PBEsol gives V3Sb7 (space group No. 229) an E_f of -0.03 eV atom⁻¹. PBE+U predicts that Fe2SrGe2O8 (space group No. 147) has an E_f of -2.18 eV atom⁻¹. RPBE gives Al2AsSb (space group Ima2) (remark: doubtful: it includes the strain energy of another functional's geometry) an E_f of -0.32 eV atom⁻¹. PET-OMat-S (machine-learned potential) gives Al6MoTi (space group No. 12) an E_f of -0.36 eV atom⁻¹. r2SCAN predicts that ordered MgS0.2Se0.4Te0.4 (space group No. 44) has an E_f of -1.31 eV atom⁻¹. PBEsol gives NbMoHf2N4 (space group No. 187) an E_f of -1.33 eV atom⁻¹. vdW-DF2 gives LaYRh6Sn4 (space group P6/mmm) an E_f of -0.42 eV atom⁻¹. PBE predicts that WNbC2 (space group No. 25) has an E_f of -0.18 eV atom⁻¹.